Calculated properties

PbInSbBr6 in P-31c by r²SCAN+rVV10 => heat of formation -0.77 eV per atom
MnFe3Ga in P21/m by DFT-r2SCAN => heat of formation -0.04 eV per atom
Ba2YV3O8 in Pmmm by r²SCAN+U => heat of formation -2.94 eV per atom
C16H16N2O10Zn in P1 by r²SCAN+rVV10 => heat of formation -0.53 eV per atom
calcium ruthenium fluoride CaRuF5 in P21/c by DFT-r2SCAN => heat of formation -2.85 eV per atom
barium silver bromide BaAgBr3 in C2/m by r²SCAN+rVV10 => heat of formation -1.65 eV per atom
Sc3Ni4Ge2Si2 in Immm by DFT-r2SCAN => heat of formation -0.78 eV per atom
strontium zinc germanide Sr3Zn3Ge2 in Cmcm by DFT-r2SCAN => heat of formation -0.48 eV per atom
C6H4Cl3NO2S in P21/c by r²SCAN+rVV10 => heat of formation -0.14 eV per atom
intermetallic Ba12SrAu7 in R-3 by DFT-r2SCAN => heat of formation -0.57 eV per atom
yttrium titanium fluoride YTiF7 in P21/c by DFT-r2SCAN => heat of formation -4.05 eV per atom
La6As2Te3S in C2/m by r²SCAN+rVV10 => heat of formation -1.98 eV per atom